First-principles data

## GeS (Pmn21)
AFQMC results
atomisation energy per atom: 3.647 eV/atom
experiment: GeS (Pnma): cohesive energy = 715 kJ/mol, or 3.71 eV per atom (heats of formation)

## C6GeSi5 (P31m)
AFQMC results
atomisation energy per atom: 6.327 eV/atom

## AuHS (Aem2)
AFQMC results
atomisation energy per atom: 3.072 eV/atom

## As2GeMgO8 (C2/m)
AFQMC results
atomisation energy per atom: 4.586 eV/atom

## CsRbLiAlH6 (P3m1)
AFQMC results
atomisation energy per atom: 2.460 eV/atom

## Al2SSn (I-42d)
AFQMC results
atomisation energy per atom: 3.781 eV/atom

## B2MgO6Sr2 (C2/m)
AFQMC results
atomisation energy per atom: 6.136 eV/atom

## CaCu2S2 (P-3m1)
AFQMC results
atomisation energy per atom: 4.067 eV/atom